Calculated properties

MACE-MPA-0 (machine-learned potential) gives Ti4Mn3Rh intermetallic (space group P4/mmm, tetragonal) (-1.5% uniaxial strain parallel to [110]) a volume of 14 Å³/atom.